{"compound": "Pt2AuTe6", "space_group": "P-31m", "method": "GGA-PBEsol", "E_form [eV/atom]": -0.3}
{"compound": "Mg3MoN3", "space_group": "Cmcm, no. 63", "method": "PET-OMAD-S (machine-learned potential)", "E_form [eV/atom]": -0.7}
{"compound": "kesterite Cu2CdGeSe4", "space_group": "I-4", "method": "SG4", "E_form [eV/atom]": -0.3}
{"compound": "Cd3AsCl3", "space_group": "Pm", "method": "HSE", "E_form [eV/atom]": -0.9}
{"compound": "NaLiPb2S3", "space_group": "Cm", "method": "PET-MAD-S 1.6 (machine-learned potential)", "E_form [eV/atom]": -1.0}
{"compound": "W3VSe8", "space_group": "P-6m2, no. 187", "method": "DFT-LDA", "remark": "doubtful: it includes the strain energy of another functional's geometry", "E_form [eV/atom]": -0.6}
{"compound": "Ni2In", "space_group": "Fd-3m, no. 227", "method": "WC", "E_form [eV/atom]": 0.0}
{"compound": "BaMnAlIn2", "space_group": "P4/mmm", "method": "HSE", "remark": "doubtful: it includes the strain energy of another functional's geometry", "E_form [eV/atom]": 0.2}
{"compound": "V2CoGa", "space_group": "Immm", "method": "GGA-PBEsol", "E_form [eV/atom]": -0.3}
{"compound": "TiTe2 (titanium(IV) telluride)", "space_group": "P6_3/mmc, no. 194", "method": "r²SCAN+D3(BJ)", "E_form [eV/atom]": -0.7, "observed": "TiTe2 (P-3m1): formation enthalpy -50.9 kcal/mol"}
{"compound": "InGaAl3O8", "space_group": "Cm, no. 8", "method": "LAK", "remark": "doubtful: it includes the strain energy of another functional's geometry", "E_form [eV/atom]": -2.6}
{"compound": "Zr4Pt7Ge6", "space_group": "Im-3m, no. 229", "method": "GGA-PBEsol", "E_form [eV/atom]": -0.8}
{"compound": "Sn7Ge4Si", "space_group": "P3m1, no. 156", "method": "HSE", "remark": "doubtful: it includes the strain energy of another functional's geometry", "E_form [eV/atom]": 0.1}
{"compound": "Na5TlFeO4", "space_group": "Cc, no. 9", "method": "PBE+U", "E_form [eV/atom]": -1.3}
{"compound": "La2Pd2Al", "space_group": "Fdd2, no. 43", "method": "PET-OMat-S (machine-learned potential)", "E_form [eV/atom]": -0.8}
{"compound": "In8AsPS4", "space_group": "Amm2", "method": "MACE-MPA-0 (machine-learned potential)", "E_form [eV/atom]": -0.2}